HSE06 ΔSCF on r2SCAN+rVV10 geometries run on hydroxylated monoclinic HfO2(-111) surface (2.3 terminal OH/nm², 2.3 bridging OH/nm²), Hf atom (bonded to 4 O, and to 2 O of the surface) of intact adsorbed Hf(OiPr)4, coverage 0.57 per nm² (remark: its lab check passed, but had no case like this; its calibration, in a metal, may not carry over; less sure for a transition metal in a compound) finished: core-level Hf 4f7/2 binding energy (from the vacuum level of the adsorbate-free surface, calibrated to one measured line) = 21.10 eV